formula & symmetry & system & theory & result \\
\hline
SnVNb2 & Ama2 & - & PET-OMat-S (machine-learned potential) & mean atomic volume 17.9 A^3/atom \\
InTaScC & P-6m2 & - & PET-OMAD-S (machine-learned potential) & formation energy -0.60 eV/atom \\
Mg4Sb2O(001) surface & I4/mmm & 14.4 Å film & vdW-DF & vacuum work function 4.14 eV \\
ordered MgSn0.5Si0.5N2 & I-4 & V_Mg^{0} defect (site 2 of 2), 32-atom cell & revPBE & M_tot per cell 2 μB; max. atomic spin moment m_s 0.457 μB \\